First-principles data

1. Sc interstitial in a-Si3N4, charge state 0, averaged over the lowest-energy site in each cell: PBEsol on r2SCAN geometries (remark: not checked against measurements; a learned potential made the glass; the guest binds to a flaw of the glass in some cells; charge or spin leaves the guest in some cells; the glass settled further in some cells) solution energy (against bulk Sc) -1.20 eV, solution energy (against a free Sc atom) -5.73 eV
2. Ge(110)-H surface, reaction PH3(g) + H* → PH2* + H2(g) (exchange with a surface group; the two bonds swap partners) at a surface Ge atom, A = 1.36 nm² per surface cell: RPBE//r2SCAN+rVV10 (remark: not checked against measurements) activation barrier (from the adsorbed state) 2.22 eV, transition-state energy (relative to the separated reactants) 2.29 eV, reverse barrier (from the adsorbed products) 2.29 eV, overall barrier (largest rise from any state to a later one, desorption included) 2.29 eV
3. gaseous Ta(vinyl)Cl3, name: trichloro(vinyl)tantalum: ωB97M-V//ωB97X-D3(BJ) (remark: not checked against measurements) adiabatic electron affinity (the anion is rearranged) 2.20 eV
4. H-capped Si0.5Ge0.5(100)-(2×1) (one H per dimer atom) after uptake of 3.3 HCl per nm², surface area of 1.23 nm² per cell: r2SCAN+rVV10 (remark: a rebuilt layer, which a real surface needn't reach; from a provisional projection; one random arrangement of the alloy) mean ICOHP of the intact back bonds to Ge before the modification (lifted surface Si bonded to 3 Cl of the added atoms) -4.98 eV, mean ICOHP of the intact back bonds to Ge after the modification (lifted surface Si bonded to 3 Cl of the added atoms) -5.51 eV
5. single gas-phase pair of neutral Mg and Al atoms, lowest-energy state found, zero impact parameter, as a function of c.m. collision energy: scalar-relativistic Hartree-Fock (remark: not checked against measurements) distance of closest approach (at 1000 eV) 0.3562 Å, distance of closest approach (at 3000 eV) 0.2189 Å
6. reaction Ni(Me-amd)2(g) + 2 SiH4(g) → NiSi2(s) + 2 CH3NC(CH3)NCH2(g) + 5 H2(g), Me-amd: N,N'-dimethylacetamidinate: rev-vdW-DF2 (remark: this method missed its lab check, putting depositions too far uphill) electronic reaction energy 0.40 eV, reaction free energy with each gas at 1 bar (200 °C) -2.35 eV, reaction free energy with each gas at 1 bar (300 °C) -2.83 eV, reaction free energy with each gas at 1 bar (400 °C) -3.33 eV
7. gas-phase dissociative ionization e⁻ + TiCl3(NEt2) → TiCl2(NEt2)⁺ (rearranged) + Cl + 2 e⁻: ωB97M-V//ωB97X-D3(BJ) (remark: not checked against measurements) thermochemical threshold energy at 0 K 11.43 eV
8. a-SiO2 with 4.1 OH/nm², etch step (*O)3SiF + HF(g) → (*O)2SiF2 + *OH (HF breaking the Si-O back bond), Si site with initial d(Si–F) = 1.59 Å and d(Si–O) = 1.60, 1.63, 1.63 Å, 1.45 nm² supercell: rev-vdW-DF2//r2SCAN+rVV10 (remark: not checked against measurements; one patch of a glass that a learned potential made; one site of one small amorphous model; the reference surface relaxed to a lower form; the surface is metastable, as it has a lower form) adsorption energy before reaction (negative if bound) -0.56 eV, reaction energy (from the separated reactants to the product) -1.02 eV, reaction energy (from the separated reactants to the product, at the best site found) -1.53 eV
9. Mo(110) (clean surface), reaction [C4H9S]* + AlEt3 → Et* + [C4H9S]AlEt2 (AlEt3 = triethylaluminium) at a full inhibitor layer of butanethiol (bound by BuSH → C4H9S* + ½ H2; 5.9 per nm²), less one molecule per cell,, A = 1.54 nm² per cell: rev-vdW-DF2//r2SCAN+rVV10 (remark: not checked against measurements; a higher saddle may lie on the way; from a constrained structure, not a true saddle; the top may be a constrained point on the way into the layer) transition-state energy (relative to the separated reactants) 1.69 eV
10. amorphous phase of In-Ga-Zn-O with 2:2:1 cation stoichiometry, O atom (of a hydroxyl; neighbours Ga at 1.82 Å (which has 4 O), In at 2.13 Å (6 O); H at 1.010 Å; 1.01 Å from the defect) at interstitial H (charge +1; as a hydroxyl; nearest metals Ga at 2.3 Å, Ga at 2.3 Å, Zn at 2.4 Å, Zn at 2.5 Å and In at 2.6 Å): r2SCAN with a full core hole (remark: such values missed their lab check; a learned potential made the glass; includes a lasting rearrangement of the glass) shift of the onset of the O K-edge absorption (relative to the same atom without the defect) 1.01 eV, shift of the centroid of the O K-edge absorption (relative to the same atom without the defect) 1.10 eV
11. GeS2 glass, reaction Ge-S + H2O → Ge-OH + H-S of one molecule with one Ge-S bond, one 2.15 Å bond screened for a low transition-state energy, first shell of attacked Ge: 3 S, of leaving S: 2 Ge at 105° from the bond, before the molecule is introduced: r2SCAN+rVV10 (remark: a learned potential made the glass) Bader charge of the attacked Ge 1.31 e, Bader charge of the leaving S -0.62 e
12. wurtzite Al0.75Sc0.25N with 2.08% Be on the cation sublattice and 2.08% O on the anion sublattice, zero external stress, random alloy modelled by one Al35Sc12BeN47O SQS, no domain walls: GGA-PBEsol (remark: the same calculation in r2SCAN+rVV10 missed its lab check) piezoelectric constant d33 18.9 pm/V, piezoelectric constant d31 -6.9 pm/V, piezoelectric constant d15 -2.7 pm/V, piezoelectric constant d33,f of a clamped film (along c) 10.92 pm/V
13. reaction CCCC* → 2 C2* on Al-terminated γ-TiAl(110): harmonic transition-state theory on rev-vdW-DF2 (remark: this method missed its lab check on barriers) log10 of the forward rate constant in s⁻¹ (200 °C) 5.4, log10 of the forward rate constant in s⁻¹ (300 °C) 6.8, log10 of the forward rate constant in s⁻¹ (400 °C) 7.8, log10 of the backward rate constant in s⁻¹ (300 °C, per site at unit coverages) 7.1
14. the reaction SiIN(C(CH3)(NCH3))(CH3)* → SiN(C(CH3)(NCH3))(CH3)* + I* on Ru/Si-terminated CsCl-type RuSi(110): harmonic transition-state theory on RPBE//rev-vdW-DF2 (remark: the surface itself rearranges) log10 of the forward rate constant in s⁻¹ (200 °C) 8.2, log10 of the forward rate constant in s⁻¹ (300 °C) 8.9, log10 of the forward rate constant in s⁻¹ (400 °C) 9.4, log10 of the backward rate constant in s⁻¹ (300 °C, per site at unit coverages) 10.7
15. cubic Y2O3 in Ia-3, F on O's site, charge 0, spin 1/2, about C1 symmetry, nucleus: Y with 6 O at 2.28 to 2.34 Å, 3.71 Å from the atom with the most spin: r2SCAN on HSE06 geometries (remark: hardly checked against measurements for such a metal; this charge is never the stable one; the orbital term is left out, and may be large; the isotropic part lacks core polarization) isotropic ⁸⁹Y hyperfine coupling a -24.0 MHz, axial ⁸⁹Y hyperfine coupling b (A∥ = a + 2b) -1.35 MHz
16. gaseous SbH3, name: antimony trihydride: binary-encounter-Bethe (BEB) theory on Hartree-Fock orbitals with an ωB97M-V threshold (remark: not checked against measurements) peak total electron-impact ionization cross section 6.08 Å², electron energy at the peak of the ionization cross section 54 eV
17. amorphous In-Zn oxide (In:Zn = 1:1), O atom (bonded to 3 In and 1 Zn; 3.20 Å from the defect) at interstitial H (charge +1; as a hydroxyl; nearest metals In at 2.6 Å, In at 2.6 Å, In at 2.7 Å, In at 2.8 Å and In at 2.8 Å): LAK on r2SCAN geometries (remark: such values missed their lab check; a learned potential made the glass; includes a lasting rearrangement of the glass) quadrupole coupling C_Q of ¹⁷O -2.33 MHz
18. β-Si3N4, Sb substitutional on N (Sb_N), charge +1, spin 1/2, on the N site with 3 Si at a mean 1.74 Å, about Cs symmetry, nucleus: N with 3 Si at 1.68 to 1.73 Å, 3.57 Å from the atom with the most spin: DD-PBE0 on HSE06 geometries (remark: this charge is never the stable one) isotropic ¹⁴N hyperfine coupling a 8.68 MHz, axial ¹⁴N hyperfine coupling b (A∥ = a + 2b) 1.04 MHz, quadrupole coupling eQVzz/h of ¹⁴N -2.12 MHz, net spin on the atom (in its Voronoi cell) 0.027 electrons
19. adsorbate-free (111) surface of CoSi2 with Si/Co/Si as its top three atomic layers, C atom (in C8H24N4Ta; bonded to 3 H and N; one of 8 alike) of reacted Ta(NMe2)5 (split into C8H24N4Ta (on Co and Si) and C2H6N (on Si)), adsorbate coverage of 0.91 per nm²: r2SCAN+rVV10 (remark: other products may be lower) shortest bond length C-H 1.09 Å, longest bond length C-H 1.10 Å, bond length C-N 1.47 Å, height above the adsorbate-free surface's top heavy atom 2.5 Å
20. encounter complex for gas-phase conversion of MoO2F2 and AlI3 into MoO2FI and AlFI2 by ligand exchange, calculated as a singlet: r2SCAN-D4//ωB97X-D3(BJ) (remark: not checked against measurements) enthalpy at 298 K relative to the separated reactants -98.1 kJ/mol
21. adsorbate-free Cu2O(111), ordered monolayer of the carboxylic acid C19H38O2 (R-COOH → RCOO* + H*, R = octadecyl, H* on a surface anion), 1-molecule cell, 3.23 molecules/nm²: optB88-vdW on rev-vdW-DF2 geometries (remark: not checked against measurements; a non-stoichiometric surface may be more stable; protons moved, so the layer isn't quite the equation's product; includes a rearrangement of the surface) reaction energy per molecule (from the uncoated surface and the gas, negative if favourable) -3.52 eV
22. CsCl-type LiPd in Pm-3m, r2SCAN structure: HSE06 + Boltzmann transport with a constant relaxation time (remark: the same calculation in r2SCAN missed its lab check on Hall coefficients for a constant mean free path) ordinary weak-field Hall coefficient at 295 K (negative if electron-like) -1.49 ×10⁻¹⁰ m³/C
23. gaseous PbF4, name: lead tetrafluoride: B2GP-PLYP-D3(BJ)//ωB97X-D3(BJ) (remark: not checked against measurements; spin-contaminated) vertical ionization energy 15.09 eV
24. gas-phase ion-pair formation e⁻ + HfH(iPr)3 → HfH(iPr)2⁺ (rearranged) + iPr⁻ + e⁻: r2SCAN-D4//ωB97X-D3(BJ) (remark: not checked against measurements) thermochemical threshold energy at 0 K 8.65 eV